NbWMo4 (space group Cmmm) was studied in PBEsol, where its volume equals 15.7 Å³ per atom.